DFT results

- Sr3LiIn2 intermetallic in P2/m, no. 10: DFT-r2SCAN K_0 24 GPa
- Ta2Pt2SiGe in Pm: DFT-PBEsol K_0 211 GPa
- Ti3V5Cr16 in P-43m: MACE-MPA-0 (machine-learned potential) K_0 186 GPa
- magnesium iron nickel carbide (MgFeNi2C) in P4/mmm, no. 123: DFT-PBEsol K_0 197 GPa
- ScAu4 intermetallic in I4/m, no. 87: MACE-MPA-0 (machine-learned potential) K_0 131 GPa
- AgZn2Ga intermetallic in R3m, no. 160: DFT-HSE06 K_0 74 GPa
- TiVWFe9 intermetallic in R3m, no. 160: PET-OMat-S (machine-learned potential) K_0 135 GPa
- ruthenium aluminum silicide (Ru2AlSi) in P4/mmm, no. 123: DFT-PBEsol K_0 248 GPa
- magnesium cadmium sulfide (MgCd4S5) in R3m, no. 160: MACE-MPA-0 (machine-learned potential) K_0 52 GPa
- Ti4W intermetallic in P21/m, no. 11: DFT-PBEsol K_0 138 GPa
- RuTlOCl4 in C2/m, no. 12: rVV10 K_0 39 GPa
- MgZrRhIn in F-43m: PET-MAD-S 1.6 (machine-learned potential) K_0 116 GPa
- lithium barium gallium phosphide (LiBaGaP2) in C2/m, no. 12: PET-OMat-S (machine-learned potential) K_0 44 GPa
- BaPtTeO6 in P312, no. 149: SevenNet-l3i5 (machine-learned potential) K_0 89 GPa
- GeN3Br in P21/m, no. 11: DFT-PBEsol K_0 12 GPa
- InAlTeS2 in Cm: r2SCAN+D3(BJ) K_0 34 GPa
- TlSbTeO6 in P312, no. 149: SevenNet-0 (machine-learned potential) K_0 49 GPa
- Hf2Ta3 intermetallic in C2/m, no. 12: DFT-PBEsol K_0 157 GPa
- francium lithium arsenide (FrLi2As) in Pmmn, no. 59: BLYP K_0 15 GPa
- Pt3Cu2 in R-3m: MEAM (force field) K_0 210 GPa
- IrPS3Se in C2/m, no. 12: rVV10 K_0 40 GPa
- Li6P2Te7Se in Pm: DFT-r2SCAN K_0 22 GPa
- Ti3Pd3Ge2Si in P-62m, no. 189: SevenNet-l3i5 (machine-learned potential) K_0 147 GPa
- MgLu3Rh3ZnCu in Pm: PET-OMAD-S (machine-learned potential) K_0 107 GPa
- Ca5PdAg4 intermetallic in P4/mmm, no. 123: DFT-PBEsol K_0 46 GPa
- RuPt2O6 in P-31m: rVV10 K_0 83 GPa
- MgScNi intermetallic in P4/mmm, no. 123: SevenNet-0 (machine-learned potential) (remark: doubtful: it relaxed to a cell whose proportions differ from the given one's by over 8%) K_0 70 GPa
- Ca2Fe2O4BrCl in Cm, no. 8: CHGNet 0.3.0 (machine-learned potential) K_0 49 GPa
- PdPS in P213: PET-OMat-S (machine-learned potential) K_0 102 GPa
- Mg4Ag5AuInHg in P2/m, no. 10: DFT-r2SCAN K_0 78 GPa
- WIr2Al in P4/mmm: DFT-PBEsol K_0 299 GPa
- AuIn2SnBi intermetallic in P3m1, no. 156: DFT-PBEsol K_0 57 GPa